When KNbS2 (space group P63/mmc, no. 194) is calculated with r²SCAN, the VB1–VB2 splitting is 0.52 eV.
When Cs4PrAc3O8 (space group R-3m, no. 166) is calculated with r²SCAN, the VB1–VB2 splitting is 0.00 eV.
We ran r²SCAN on Ca8In2SiN4 (space group Ibam) and found that its VB1–VB2 splitting is 0.02 eV.
When RbLiSeF6 (space group P312, no. 149) is calculated with r²SCAN, the VB1–VB2 splitting is 2.23 eV.
We ran r²SCAN on Ba2LaZn2TaO8 (space group P4/mmm, no. 123) and found that its VB1–VB2 splitting is 0.06 eV.
We ran r²SCAN on SnTaV3O12 (space group R3c, no. 161) and found that its VB1–VB2 splitting is 0.01 eV.
We ran r²SCAN+rVV10 on FrKSe5 (space group Cm, no. 8) and found that its VB1–VB2 splitting is 0.29 eV.
We ran r²SCAN+rVV10 on C12H6N4 (space group P-1) and found that its VB1–VB2 splitting is 0.08 eV.